Relaxed structures from a DFT study of these cases:
- the Al-N pair (Al on Si's site and N off-centre on a vacant Ni site) in NiSi (Pnma); MnP type structure, 96-site supercell
- Al on Si's site in NiSi (Pnma); MnP type structure, 96-site supercell
- N off-centre on a vacant Ni site in NiSi (Pnma); MnP type structure, 96-site supercell

They can include metastable forms, forms that only their symmetry keeps from distorting, and reference structures, such as a clean host or a free molecule. Many lattices were held, and may come from another functional. Learned potentials proposed many of the starting structures, and made any amorphous part.

A supercell with interstitial N (1 N, 48 Ni and 48 Si atoms), relaxed in r2SCAN:
97
Lattice="0 0 -11.1399 0 -10.0301 -5.5699 -10.2255 0 -5.5699" pbc="T T T"
Ni -10.209 -9.194 -21.216
Si -9.346 -9.194 -18.99
Si -9.322 -5.833 -19.04
Ni -7.731 -7.504 -18.424
Ni -5.125 -7.59 -17.84
Si -6.771 -9.194 -17.19
Si -6.723 -5.858 -17.186
Si -3.47 -7.525 -16.255
Si -8.572 -4.171 -16.272
Si -8.552 -7.484 -16.23
Si -8.619 -0.881 -16.239
Ni -5.075 -9.194 -15.679
Ni -10.166 -5.795 -15.682
Ni -5.053 -5.845 -15.672
Ni -10.018 -9.194 -15.627
Ni -10.207 -2.53 -15.645
Ni -7.607 -9.194 -14.974
Ni -2.521 -9.194 -14.967
Ni -2.532 -5.86 -14.957
Ni -7.599 -5.804 -14.986
Ni -7.641 -2.535 -14.97
Si -6.038 -7.501 -14.415
Si -0.934 -7.52 -14.367
Si -5.995 -4.155 -14.395
Si -6.14 -0.835 -14.403
Si -4.243 -9.194 -13.475
Si -4.203 -5.867 -13.455
Si -9.3 -5.791 -13.479
Si -9.322 -2.526 -13.471
Si -4.195 -2.487 -13.458
Si -9.283 -9.194 -13.409
Ni -7.742 -7.438 -12.907
Ni -7.691 -4.165 -12.879
Ni -2.615 -4.179 -12.867
Ni -7.731 -0.854 -12.854
Ni -2.604 -7.603 -12.789
Ni -2.553 -0.879 -12.843
Ni -5.125 -0.769 -12.27
Ni -5.195 -7.515 -12.226
Ni -0.023 -7.475 -12.184
Ni -5.144 -4.189 -12.193
Ni -0.05 -4.187 -12.189
Si -6.949 -9.194 -11.792
Si -1.464 -9.194 -11.567
Si -1.647 -5.855 -11.606
Si -6.756 -5.841 -11.592
Si -6.723 -2.501 -11.616
Si -1.655 -2.54 -11.574
Si -3.536 -7.59 -10.663
Si -8.619 -7.478 -10.669
Si -8.572 -4.188 -10.703
Si -3.478 -4.206 -10.655
Si -8.552 -0.874 -10.66
Si -3.47 -0.833 -10.685
Ni -5.535 -9.194 -10.218
Ni -5.071 -5.915 -10.08
Ni -10.207 -5.828 -10.075
Ni -10.166 -2.563 -10.112
Ni -5.053 -2.513 -10.102
N -3.747 -9.194 -9.778
Ni -7.767 -9.194 -9.423
Ni -2.528 -5.915 -9.42
Ni -7.641 -5.824 -9.4
Ni -7.599 -2.555 -9.416
Ni -2.532 -2.499 -9.387
Ni -1.987 -9.194 -9.2
Si -6.14 -7.524 -8.833
Si -0.798 -7.406 -8.79
Si -5.995 -4.203 -8.826
Si -0.951 -4.187 -8.813
Si -6.038 -0.858 -8.845
Si -0.934 -0.839 -8.797
Si -4.027 -9.194 -7.937
Si -4.195 -5.871 -7.888
Si -9.3 -2.567 -7.909
Si -4.203 -2.492 -7.886
Ni -2.553 -7.479 -7.273
Ni -7.691 -4.193 -7.309
Ni -2.615 -4.179 -7.297
Ni -7.742 -0.921 -7.338
Ni -2.604 -0.755 -7.219
Ni -5.195 -0.844 -6.656
Ni -0.041 -7.476 -6.613
Ni -5.144 -4.17 -6.623
Ni -0.05 -4.172 -6.62
Ni -0.023 -0.883 -6.614
Si -1.625 -9.194 -6.05
Si -1.655 -5.819 -6.004
Si -6.756 -2.517 -6.022
Si -1.647 -2.503 -6.036
Si -3.478 -4.153 -5.085
Si -3.536 -0.768 -5.093
Ni -5.071 -2.443 -4.51
Ni -2.528 -2.444 -3.85
Si -0.951 -4.171 -3.243
Si -0.798 -0.952 -3.22
Ni -0.041 -0.883 -1.043

A supercell with Al in place of Si and N in place of Ni (1 Al, 1 N, 47 Ni and 47 Si atoms), relaxed in r2SCAN:
96
Lattice="0 0 -11.1399 0 -10.0301 -5.5699 -10.2255 0 -5.5699" pbc="T T T"
Ni -10.169 -9.163 -21.2
Si -9.285 -9.175 -19.038
Si -9.324 -5.861 -19.049
Ni -7.694 -7.519 -18.442
Ni -5.148 -7.526 -17.759
Si -6.732 -9.2 -17.176
Si -6.751 -5.838 -17.176
Si -8.615 -4.195 -16.257
Si -8.615 -0.82 -16.257
Si -8.557 -7.519 -16.249
Si -3.483 -7.496 -16.209
Ni -10.169 -9.18 -15.665
Ni -5.065 -5.785 -15.66
Ni -10.22 -2.508 -15.675
Ni -5.061 -9.179 -15.647
Ni -10.169 -5.882 -15.63
Ni -7.612 -9.175 -14.976
Ni -7.615 -5.839 -14.978
Ni -2.521 -5.769 -14.996
Ni -7.689 -2.508 -14.996
Ni -2.517 -9.183 -14.925
Si -6.01 -7.492 -14.395
Si -0.932 -7.493 -14.375
Si -6.052 -4.151 -14.367
Si -6.052 -0.864 -14.367
Al -3.833 -2.508 -13.592
Si -9.324 -9.184 -13.479
Si -9.285 -5.87 -13.468
Si -4.203 -5.818 -13.466
Si -9.329 -2.508 -13.45
Si -4.211 -9.187 -13.449
Ni -7.694 -7.526 -12.872
Ni -2.606 -7.499 -12.856
Ni -7.709 -4.178 -12.864
Ni -7.709 -0.837 -12.864
Ni -2.539 -4.35 -12.791
Ni -2.539 -0.665 -12.791
Ni -5.148 -7.519 -12.189
Ni -0.022 -7.535 -12.182
Ni -5.136 -4.163 -12.208
Ni -0.055 -4.2 -12.196
Ni -5.136 -0.852 -12.208
Si -1.677 -2.508 -11.697
Si -6.751 -9.207 -11.606
Si -1.643 -9.178 -11.6
Si -6.732 -5.845 -11.606
Si -6.732 -2.508 -11.616
Si -1.621 -5.928 -11.517
Si -8.557 -7.526 -10.679
Si -8.558 -4.189 -10.667
Si -3.462 -4.202 -10.671
Si -8.558 -0.826 -10.667
Si -3.462 -0.813 -10.671
Si -3.483 -7.549 -10.639
Ni -5.065 -9.26 -10.09
Ni -10.169 -5.865 -10.095
Ni -5.061 -5.866 -10.077
Ni -10.189 -2.508 -10.08
Ni -5.054 -2.508 -10.102
Ni -2.521 -9.276 -9.426
Ni -7.615 -9.206 -9.408
Ni -7.612 -5.87 -9.406
Ni -2.517 -5.862 -9.355
Ni -7.637 -2.508 -9.411
Ni -2.514 -2.508 -9.422
Si -6.01 -7.554 -8.825
Si -0.932 -7.552 -8.805
Si -6.033 -4.184 -8.836
Si -0.914 -4.185 -8.82
Si -6.033 -0.831 -8.836
Si -0.914 -0.83 -8.82
Si -4.203 -9.227 -7.896
Si -4.211 -5.858 -7.879
Si -9.335 -2.508 -7.889
Si -4.211 -2.508 -7.905
Ni -2.606 -7.546 -7.287
Ni -7.74 -4.209 -7.333
Ni -2.593 -4.16 -7.265
Ni -2.593 -0.855 -7.265
Ni -7.74 -0.807 -7.333
Ni -0.022 -7.511 -6.612
Ni -5.17 -4.179 -6.646
Ni -0.01 -4.243 -6.62
Ni -5.17 -0.836 -6.646
Ni -0.01 -0.772 -6.62
Si -1.438 -2.508 -6.202
Si -6.867 -2.508 -6.124
Si -1.643 -5.867 -6.03
Si -1.621 -9.117 -5.947
Si -3.476 -4.1 -5.116
Si -3.476 -0.915 -5.116
Ni -5.33 -2.508 -4.593
N -3.411 -2.508 -4.309
Si -0.929 -4.171 -3.252
Si -0.929 -0.844 -3.252
Ni -0.055 -0.815 -1.056

A supercell with Al in place of Si and N in place of Ni (1 Al, 1 N, 47 Ni and 47 Si atoms), relaxed in r2SCAN:
96
Lattice="0 0 -11.1399 0 -10.0301 -5.5699 -10.2255 0 -5.5699" pbc="T T T"
Ni -10.182 -9.197 -21.216
Si -9.33 -9.183 -19.02
Si -9.334 -5.851 -19.038
Ni -7.73 -7.502 -18.447
Ni -5.149 -7.559 -17.762
Si -6.746 -9.181 -17.173
Si -6.74 -5.87 -17.156
Si -8.571 -7.506 -16.258
Si -8.6 -4.192 -16.255
Si -3.451 -7.551 -16.246
Si -8.561 -0.841 -16.226
Ni -10.149 -9.16 -15.684
Ni -10.194 -5.845 -15.653
Ni -10.203 -2.508 -15.658
Ni -5.119 -9.036 -15.573
Ni -5.056 -5.879 -15.647
Ni -2.577 -9.314 -15.055
Ni -7.612 -9.174 -14.977
Ni -2.509 -5.854 -14.978
Ni -7.638 -5.83 -14.966
Ni -7.655 -2.573 -14.972
Si -6.212 -0.844 -14.548
Si -0.95 -7.549 -14.406
Si -6.003 -4.196 -14.367
Si -6.044 -7.447 -14.303
Si -9.282 -9.17 -13.468
Si -9.331 -5.847 -13.469
Si -9.332 -2.523 -13.456
Si -4.205 -9.168 -13.437
Si -4.177 -5.825 -13.44
Al -4.225 -2.402 -13.364
Ni -2.601 -7.523 -12.87
Ni -7.73 -4.206 -12.877
Ni -2.577 -4.175 -12.87
Ni -7.692 -0.833 -12.86
Ni -7.72 -7.501 -12.844
N -4.171 -0.721 -12.503
Ni -0.056 -7.505 -12.194
Ni -5.182 -4.204 -12.164
Ni -0.036 -4.183 -12.194
Ni -5.142 -7.499 -12.139
Si -6.739 -9.185 -11.587
Si -1.636 -9.192 -11.609
Si -6.758 -5.847 -11.571
Si -1.649 -5.84 -11.599
Si -6.734 -2.517 -11.621
Si -1.607 -2.494 -11.646
Si -8.6 -7.51 -10.673
Si -3.45 -7.523 -10.658
Si -8.569 -4.188 -10.693
Si -3.459 -4.153 -10.693
Si -8.549 -0.835 -10.678
Si -3.933 -0.795 -10.749
Ni -10.195 -5.852 -10.088
Ni -5.058 -5.851 -10.064
Ni -10.141 -2.541 -10.117
Ni -5.065 -9.209 -10.018
Ni -5.1 -2.629 -10.035
Ni -2.581 -2.374 -9.503
Ni -2.501 -9.197 -9.423
Ni -7.648 -9.142 -9.397
Ni -7.642 -5.858 -9.391
Ni -2.512 -5.846 -9.403
Ni -7.602 -2.52 -9.413
Si -6.012 -0.826 -8.883
Si -6.025 -7.509 -8.795
Si -0.911 -7.53 -8.819
Si -6.031 -4.239 -8.757
Si -0.962 -4.148 -8.837
Si -0.912 -0.838 -8.816
Si -4.18 -5.866 -7.866
Si -9.269 -2.53 -7.898
Si -4.202 -2.523 -7.881
Si -4.167 -9.23 -7.848
Ni -2.591 -7.564 -7.3
Ni -7.709 -4.207 -7.283
Ni -2.608 -4.177 -7.294
Ni -7.681 -0.828 -7.306
Ni -2.614 -0.833 -7.307
Ni -0.04 -7.513 -6.62
Ni -5.143 -4.193 -6.582
Ni -0.059 -4.198 -6.625
Ni -10.189 -0.837 -6.641
Ni -5.153 -0.833 -6.625
Ni -0.028 -0.837 -6.621
Si -1.578 -9.204 -6.039
Si -1.658 -5.865 -6.035
Si -6.752 -2.514 -6.033
Si -1.631 -2.51 -6.044
Si -3.47 -4.167 -5.069
Si -3.464 -0.851 -5.091
Ni -5.085 -2.498 -4.498
Ni -2.468 -2.508 -3.871
Si -0.909 -4.169 -3.25
Si -0.788 -0.84 -3.35
Ni -2.302 -0.817 -1.821

A supercell with Al in place of Si and N in place of Ni (1 Al, 1 N, 47 Ni and 47 Si atoms), relaxed in r2SCAN:
96
Lattice="0 0 -11.1399 0 -10.0301 -5.5699 -10.2255 0 -5.5699" pbc="T T T"
Ni -10.159 -9.174 -21.218
Si -9.259 -9.228 -19.009
Si -9.321 -5.844 -19.028
Ni -7.719 -7.519 -18.445
Ni -5.173 -7.574 -17.772
Si -6.802 -9.217 -17.161
Si -6.763 -5.853 -17.198
Si -3.491 -7.556 -16.26
Si -8.567 -7.541 -16.235
Si -8.591 -4.178 -16.237
Si -8.591 -0.837 -16.237
Ni -10.184 -9.188 -15.658
Ni -5.082 -5.878 -15.715
Ni -10.211 -2.508 -15.667
Ni -5.09 -9.252 -15.628
Ni -10.159 -5.871 -15.648
Ni -7.635 -9.252 -14.971
Ni -2.503 -9.177 -14.962
Ni -2.511 -5.88 -15.011
Ni -7.615 -5.842 -14.983
Ni -7.606 -2.508 -14.969
Si -6.052 -7.543 -14.412
Si -0.893 -7.527 -14.377
Si -6.009 -4.201 -14.402
Si -6.009 -0.814 -14.402
Si -4.186 -5.907 -13.55
Si -9.321 -9.201 -13.459
Si -4.211 -9.163 -13.46
Si -9.318 -2.508 -13.47
Si -9.259 -5.817 -13.439
Al -4.2 -2.508 -13.345
Ni -7.719 -7.526 -12.875
Ni -2.585 -7.526 -12.881
Ni -2.589 -4.263 -12.864
Ni -2.589 -0.752 -12.864
Ni -7.645 -4.031 -12.777
Ni -7.645 -0.984 -12.777
Ni -5.173 -7.471 -12.202
Ni -0.026 -7.533 -12.19
Ni -5.145 -4.387 -12.231
Ni -0.073 -4.216 -12.162
Ni -5.145 -0.629 -12.231
Si -6.763 -9.192 -11.628
Si -1.63 -9.178 -11.6
Si -1.641 -5.88 -11.566
Si -6.802 -5.828 -11.592
Si -1.692 -2.508 -11.648
Si -6.216 -2.508 -11.521
Si -8.567 -7.504 -10.665
Si -3.491 -7.489 -10.69
Si -8.641 -4.154 -10.662
Si -3.492 -4.187 -10.687
Si -8.641 -0.861 -10.662
Si -3.492 -0.828 -10.687
Ni -5.082 -9.167 -10.145
Ni -10.184 -5.857 -10.088
Ni -5.09 -5.793 -10.058
N -6.036 -2.508 -9.731
Ni -7.615 -9.203 -9.413
Ni -2.511 -9.165 -9.441
Ni -2.503 -5.868 -9.392
Ni -7.635 -5.793 -9.402
Ni -2.533 -2.508 -9.441
Ni -7.92 -2.508 -9.305
Si -6.052 -7.502 -8.842
Si -0.893 -7.519 -8.808
Si -0.896 -4.191 -8.831
Si -6.051 -4.097 -8.849
Si -6.051 -0.918 -8.849
Si -0.896 -0.825 -8.831
Si -4.186 -9.138 -7.98
Si -4.211 -5.883 -7.89
Si -9.439 -2.508 -7.784
Si -4.001 -2.508 -7.755
Ni -2.585 -7.519 -7.312
Ni -7.728 -4.182 -7.286
Ni -2.577 -4.244 -7.313
Ni -7.728 -0.834 -7.286
Ni -2.577 -0.771 -7.313
Ni -5.157 -4.151 -6.693
Ni -5.157 -0.864 -6.693
Ni -0.026 -7.512 -6.62
Ni -0.039 -4.18 -6.632
Ni -0.039 -0.835 -6.632
Si -1.663 -2.508 -6.066
Si -1.641 -9.165 -5.996
Si -1.63 -5.868 -6.03
Si -6.78 -2.508 -6.034
Si -3.492 -4.176 -5.11
Si -3.492 -0.839 -5.11
Ni -5.077 -2.508 -4.548
Ni -0.029 -2.508 -4.504
Ni -2.505 -2.508 -3.868
Si -0.947 -4.203 -3.245
Si -0.947 -0.812 -3.245
Ni -0.073 -0.799 -1.023

A supercell with Al in place of Si and N in place of Ni (1 Al, 1 N, 47 Ni and 47 Si atoms), relaxed in r2SCAN:
96
Lattice="0 0 -11.1399 0 -10.0301 -5.5699 -10.2255 0 -5.5699" pbc="T T T"
Ni -10.16 -9.223 -21.22
Si -9.263 -9.167 -19.012
Si -9.327 -5.85 -19.031
Ni -7.651 -7.366 -18.346
Ni -5.115 -7.675 -17.822
Si -6.806 -9.133 -17.158
Si -6.265 -5.855 -17.078
Si -8.644 -7.494 -16.226
Si -3.48 -7.524 -16.233
Si -8.637 -4.193 -16.232
Si -8.563 -0.869 -16.245
Ni -10.183 -9.199 -15.658
Ni -10.2 -2.501 -15.669
Ni -5.088 -9.112 -15.631
N -6.032 -5.851 -15.293
Ni -2.501 -9.216 -14.964
Ni -7.636 -9.139 -14.973
Ni -2.513 -5.848 -15.001
Ni -7.622 -2.566 -14.978
Ni -7.918 -5.842 -14.879
Si -0.887 -7.543 -14.398
Si -6.057 -7.44 -14.411
Si -6.038 -4.264 -14.408
Si -6.036 -0.848 -14.416
Si -9.323 -9.189 -13.459
Si -4.21 -9.201 -13.465
Si -9.315 -2.515 -13.47
Si -9.442 -5.848 -13.358
Al -4.224 -2.494 -13.37
Si -3.989 -5.851 -13.341
Ni -2.569 -7.591 -12.881
Ni -7.736 -7.529 -12.856
Ni -7.735 -4.184 -12.855
Ni -2.535 -4.168 -12.876
Ni -7.72 -0.831 -12.878
Ni -2.553 -0.788 -12.88
Ni -5.157 -7.468 -12.258
Ni -0.038 -7.528 -12.197
Ni -5.203 -4.329 -12.225
Ni -0.027 -4.173 -12.2
Ni -5.218 -0.697 -12.166
Si -6.735 -2.507 -11.657
Si -6.763 -9.19 -11.627
Si -1.629 -9.22 -11.597
Si -6.812 -5.874 -11.574
Si -1.654 -5.865 -11.615
Si -1.648 -2.485 -11.635
Si -8.595 -7.535 -10.66
Si -3.471 -7.526 -10.692
Si -8.591 -4.169 -10.67
Si -3.489 -4.186 -10.716
Si -8.565 -0.817 -10.677
Si -3.498 -0.796 -10.714
Ni -5.076 -2.497 -10.158
Ni -5.081 -9.18 -10.145
Ni -10.197 -5.852 -10.089
Ni -5.074 -5.871 -10.074
Ni -0.032 -5.846 -10.063
Ni -10.155 -2.486 -10.09
Ni -2.528 -2.479 -9.455
Ni -7.617 -9.208 -9.416
Ni -2.509 -9.225 -9.44
Ni -7.621 -5.849 -9.39
Ni -2.543 -5.847 -9.402
Ni -7.608 -2.505 -9.425
Si -6.04 -0.812 -8.856
Si -6.033 -7.543 -8.822
Si -0.95 -7.546 -8.811
Si -6.019 -4.164 -8.84
Si -0.957 -4.146 -8.816
Si -0.903 -0.842 -8.812
Si -4.184 -9.263 -7.979
Si -4.193 -2.445 -7.97
Si -9.25 -2.537 -7.876
Si -4.211 -5.864 -7.831
Ni -2.615 -7.542 -7.297
Ni -2.62 -4.157 -7.299
Ni -7.707 -0.834 -7.312
Ni -2.593 -0.83 -7.31
Ni -7.643 -4.324 -7.214
Ni -5.113 -4.056 -6.699
Ni -0.076 -7.554 -6.592
Ni -0.078 -4.14 -6.597
Ni -5.169 -0.852 -6.64
Ni -0.03 -0.833 -6.626
Si -1.643 -9.194 -6
Si -1.671 -5.847 -6.041
Si -6.769 -2.543 -6.046
Si -1.654 -2.493 -6.014
Si -3.491 -4.162 -5.086
Si -3.511 -0.88 -5.097
Ni -5.097 -2.576 -4.519
Ni -2.474 -2.493 -3.838
Si -0.881 -4.16 -3.263
Si -0.886 -0.841 -3.244
Ni -0.018 -0.847 -1.056
